Calculated properties

Crystal & Space group & System & Functional & Remark & Result \\
\hline
Ca3Mg6SbP2As3 & P31m & - & GLLB-SC & - & m$_h$* (harmonic average over directions) 0.356 m₀ \\
HfS$_2$ (hafnium(IV) sulfide) & R-3m & two-dimensional crystal, 1 layer & r²SCAN+rVV10 & - & m$_h$* (harmonic average over directions) 0.266 m₀ \\
La$_2$SeF$_2$Cl$_2$ & R-3m & two-dimensional crystal, 1 layer & r²SCAN+rVV10 & - & m$_h$* (harmonic average over directions) 0.634 m₀ \\
ordered Cd$_{0.25}$Mg$_{0.25}$Hg$_{0.5}$S$_{0.75}$Se$_{0.25}$ & Pm & - & MS2 & - & m$_h$* (harmonic average over directions) 0.220 m₀; ΔH$_{mix}$ relative to CdHg$_3$S$_3$Se (Amm2) and CdMg$_3$S$_3$Se (Amm2) 7.008 meV/atom \\
RbNbI$_5$Cl & P1 & - & PBEsol & doubtful & m$_h$* (harmonic average over directions) 0.612 m₀ \\
La$_3$AgO$_6$ & P2/m & - & r²SCAN+D3(BJ)-ATM & - & m$_h$* (harmonic average over directions) 2.254 m₀ \\
BaAs2P & C2/m & - & PBEsol & doubtful: the gap is so narrow that the bands may be inverted & m$_h$* (harmonic average over directions) 0.353 m₀ \\
MgHg$_2$O$_3$ & P1 & - & r²SCAN+D3(BJ) & - & m$_h$* (harmonic average over directions) 1.613 m₀ \\
ZrSnS$_4$ & Pmc2$_1$ & - & LAK & - & m$_h$* (harmonic average over directions) 0.925 m₀ \\
Hf2CN4 & P-3m1 & - & PBEsol & - & m$_h$* (harmonic average over directions) 1.323 m₀; shear modulus (VRH average) 32.58 GPa; Hill Young's modulus E$_H$ 92.08 GPa; elastic modulus C$_{11}$ 232.8 GPa; elastic modulus C$_{12}$ 163.7 GPa \\
InSiTeS2 & - & sheet & HSE06 & - & m$_h$* (harmonic average over directions) 0.668 m₀ \\
KAgF$_6$ & R-3m & - & r2SCAN & - & m$_h$* (harmonic average over directions) 4.055 m₀ \\